We ran PBE+D3(BJ) on ReMoS2Se2 [P3m1] and found that its V/N is 18.2 A^3/atom.
We ran RPBE on NiHfSi [F-43m] (uniaxially strained by +1.5% along [001]) and found that its computed E_gap is 0.65 eV.
When Pb2ZrNbO6 [P4mm] is calculated with r²SCAN (remark: doubtful: it includes the strain energy of another functional's geometry), the E_form is -2.46 eV atom⁻¹.
We ran non-SCC DFTB (tight binding) on SiO2 [C2/c] (+1.6% biaxial strain in the (010) plane, other dimensions held) and found that its E(ε) − E(0) is 2.337 meV per atom and its mean in-plane stress σ_∥ (positive = tensile) is 1.677 GPa.
We ran SevenNet-l3i5 (machine-learned potential) on Ru2PtNi [P4/mmm] and found that its bulk modulus K is 230 GPa.
When ordered Cd0.125Zn0.875O [Amm2] is calculated with MACE-MPA-0 (machine-learned potential), the V/N is 12.9 A^3/atom.
We ran r²SCAN on GaCoCr2 [Fm-3m] and found that its total magnetic moment per atom is 1.79 Bohr magnetons per atom.
When ordered Cd0.5Zn0.5S0.75Se0.25 [P3m1] (-3% (0001) biaxial strain) is calculated with GGA-PBEsol, the V/N is 21.8 A^3/atom.
We ran optB86b-vdW on Ni4CaO8 [R-3m] and found that its total magnetic moment per atom is 0.14 Bohr magnetons per atom.
When bismuth monoselenide [P21/c] is calculated with PBE+D4 (remark: doubtful: it includes the strain energy of another functional's geometry), the energy relative to the P-3m1 phase is 149.5 meV per atom.
When cubic perovskite KPbBr3 [Pm-3m] is calculated with WC, the computed E_gap is 1.55 eV.
We ran GFN1-xTB (tight binding) on Ga3InN3Sb [P3m1] (-2% (0001) biaxial strain) and found that its V/N is 15.1 A^3/atom.
We ran GGA-PBE on YScIn2N4 [Cm] (+1.5% shear strain between [001] and [010]) and found that its computed smallest direct gap is 1.234 eV.
We ran GGA-PBEsol on NbTaSrLi2O7 [I4mm] (ε = -3% along [001], all other strain components zero) and found that its computed smallest direct gap is 1.970 eV.
We ran PET-OMat-S+D3(BJ) (machine-learned potential) on Ba4Hf3ZrS12 [P-1] (-3% uniaxial strain along [001], other dimensions held) and found that its E(ε) − E(0) is 10.33 meV per atom and its longitudinal stress in uniaxial tension (+) or compression (−) is -4.720 GPa.
We ran r²SCAN on cadmium selenate [Cmcm] (ε = +2.25% along [100], all other strain components zero) and found that its computed smallest direct gap is 2.904 eV.